BaMg2P2(0001) [P-3m1]/MoSe2(0001) [P63/mmc] junction, lattice match 2 | r2SCAN+rVV10 with HSE06 band edges | valence offset (film less substrate): 0.741 eV | conduction offset (film less substrate): 1.10 eV
GaF3(01-12) [R-3c]/Sr3SiO5(110) [P4/ncc] junction | r2SCAN+rVV10 with HSE06 band edges | valence offset (film less substrate): -4.67 eV | conduction offset (film less substrate): -2.52 eV
AlInN2(110) [Pmc21] [wurtzite (10-10)]/MgH2(101) [P42/mnm] junction | r2SCAN+rVV10 with HSE06 band edges | valence offset (film less substrate): 0.317 eV | conduction offset (film less substrate): -2.05 eV
GaPO4(0001) [P3121]/YOF(0001) [R-3m] junction | r2SCAN+rVV10 with HSE06 band edges | valence offset (film less substrate): -1.82 eV | conduction offset (film less substrate): -1.77 eV
NdN(100) [Fm-3m]/WO3(001) [P4/nmm] junction | r2SCAN+rVV10 with HSE06 band edges (remark: 4f levels left out) | valence offset (film less substrate): 1.89 eV | conduction offset (film less substrate): 0.723 eV
F-43m ZnSe(110) on Pm-3m BaSnO3(110), fit 4 | r2SCAN+rVV10 with HSE06 band edges | valence offset (film less substrate): 1.28 eV | conduction offset (film less substrate): 1.03 eV
Si(100) [Fd-3m]/YScO3(001) [Pnma] junction, lattice match 2 | r2SCAN+rVV10 with HSE06 band edges | valence offset (film less substrate): 3.57 eV | conduction offset (film less substrate): -1.61 eV
P3121 Te(10-10) on F-43m CdSe(110) | r2SCAN+rVV10 with HSE06 band edges | valence offset (film less substrate): 0.826 eV | conduction offset (film less substrate): -0.153 eV
KH(100) [Fm-3m]/Sb2S3(100) [Pnma] junction | r2SCAN+rVV10 with HSE06 band edges | valence offset (film less substrate): -0.178 eV | conduction offset (film less substrate): 2.54 eV
Cu2S(100) [P43212]/GaAs(110) [F-43m] junction | r2SCAN+rVV10 with HSE06 band edges | valence offset (film less substrate): -0.237 eV | conduction offset (film less substrate): -0.226 eV
RbI(110) [Fm-3m]/Ba2ZnSb2(010) [Ibam] junction, lattice match 2 | r2SCAN+rVV10 with HSE06 band edges | valence offset (film less substrate): -3.17 eV | conduction offset (film less substrate): 0.816 eV
R-3c LaAlO3(11-20) on Pm-3m SrTiO3(110), fit 2 | r2SCAN+rVV10 with HSE06 band edges | valence offset (film less substrate): -0.140 eV | conduction offset (film less substrate): 1.77 eV; vs measured: the interface of SrTiO3 with LaAlO3: valence band offset = 0.35 eV (SrTiO3's edge is the higher, LaAlO3 film grown by molecular beam epitaxy on SrTiO3, core-level photoemission)
R-3m NaHF2(11-20) on Fd-3m Si(110), fit 3 | r2SCAN+rVV10 with HSE06 band edges | valence offset (film less substrate): -6.24 eV | conduction offset (film less substrate): 2.06 eV
P21/c Ca3WO6(10-1) on Pnma CaH2(011) | r2SCAN+rVV10 with HSE06 band edges | valence offset (film less substrate): -1.67 eV | conduction offset (film less substrate): -1.18 eV
Cmc21 BaMgF4(010) on Pbam Bi2Al4O9(100) | r2SCAN+rVV10 with HSE06 band edges | valence offset (film less substrate): -2.94 eV | conduction offset (film less substrate): 2.67 eV
AlGaN2(100) [Pmc21] [wurtzite (11-20)]/InPO4(011) [Cmcm] junction | r2SCAN+rVV10 with HSE06 band edges | valence offset (film less substrate): 1.18 eV | conduction offset (film less substrate): 1.04 eV